## Pd1 Rh2 V1 (P4/mmm)
r2SCAN meta-GGA results
room-temperature resistivity: 26.4 μΩ cm

## Ba1 Ga2 Ni1 (R-3m)
r2SCAN meta-GGA results
room-temperature resistivity: 39.6 μΩ cm

## LaRu3B2 (P6/mmm)
DFT (PBEsol) results
room-temperature resistivity: 31.4 μΩ cm

## Ga1 Hf1 Rh6 (P4/mmm)
r2SCAN meta-GGA results
room-temperature resistivity: 25.5 μΩ cm

## Ta3Mo5 (C2)
r2SCAN meta-GGA results
room-temperature resistivity: 6.6 μΩ cm

## SrMgZn2 (R3m)
r2SCAN meta-GGA results
room-temperature resistivity: 18.7 μΩ cm

## Ir1 Pd1 (R-3m)
r2SCAN meta-GGA results
room-temperature resistivity: 9.8 μΩ cm

## Ag2 Al3 Ni1 (P4/mmm), same cell size and shape as Rh2NiAl3
r2SCAN meta-GGA results
room-temperature resistivity: 5.3 μΩ cm

## Pt3Cu (I4/mmm)
DFT (PBEsol) results
room-temperature resistivity: 20.3 μΩ cm

## Al8 Co1 Nb2 (P4/mmm)
r2SCAN meta-GGA results
room-temperature resistivity: 33.3 μΩ cm

## Hf2 N2 Nb1 (R3m)
DFT (PBEsol) results
room-temperature resistivity: 72.2 μΩ cm

## C5 V3 W2 (P-6m2)
DFT (PBEsol) results
room-temperature resistivity: 55.5 μΩ cm

## Au1 Pd2 Sc3 (P4/mmm)
DFT (PBEsol) results
room-temperature resistivity: 21.5 μΩ cm

## Hf1 Sc1 W4 (F-43m)
DFT (PBEsol) results
room-temperature resistivity: 17.2 μΩ cm

## TaZrV2N4 (Pmm2)
r2SCAN meta-GGA results
room-temperature resistivity: 47.9 μΩ cm

## Ag3 Pt5 (R-3m)
r2SCAN meta-GGA results
room-temperature resistivity: 8.0 μΩ cm

## Ag1 Sr1 Zn1 (Imm2)
DFT (PBEsol) results
room-temperature resistivity: 22.6 μΩ cm

## Cu1 In1 (P-1), same cell size and shape as AuIn
DFT (PBEsol) results
room-temperature resistivity: 17.7 μΩ cm

## LaCu3 (R-3m)
r2SCAN meta-GGA results
room-temperature resistivity: 31.4 μΩ cm

## SrNiCuSi (P-6m2)
DFT (PBEsol) results
room-temperature resistivity: 13.1 μΩ cm

## Al7 Cu2 (P-31m), same cell size and shape as Ag2Al7
DFT (PBEsol) results
remark: doubtful
room-temperature resistivity: 8.9 μΩ cm

## B1 Li2 (R-3m), same cell size and shape as Mg2B
DFT (PBEsol) results
room-temperature resistivity: 13.0 μΩ cm

## Si6 W2 Zr1 (C222)
DFT (PBEsol) results
room-temperature resistivity: 61.6 μΩ cm

## Ga2 Ir1 (Fm-3m)
r2SCAN meta-GGA results
room-temperature resistivity: 14.3 μΩ cm